First-principles data

We ran transition-state theory on HSE06-D3(BJ)//r²SCAN+rVV10 on the reaction [CO2]H* + RuO4 → [CO2]ORuO2(OH)* at a full inhibitor layer of HCOOH (bound by HCOOH + OH* → CHO2* + H2O; 4.1 per nm²) on amorphous SiO2 with 4.1 OH per nm² (1.45 nm² cell, gas at 10 Pa) (remark: not checked against measurements; an unconfirmed saddle; one patch of a glass that a learned potential made; the slab has a lower form; with estimated vibrations) and found that its log10 of the net rate per site in s⁻¹ at 150 °C, ignoring competing reactions is -2.7, its log10 of the net rate per site in s⁻¹ at 250 °C, ignoring competing reactions is -2.3 and its log10 of the net rate per site in s⁻¹ at 350 °C, ignoring competing reactions is -1.9.